DFT results

When Sn2CrF6 in #2 is calculated with r2SCAN+U+rVV10, the calculated band gap of the monolayer is 2.35 eV, the calculated lowest single-layer direct bandgap is 2.36 eV and the calculated monolayer band gap with spin-orbit coupling is 2.34 eV.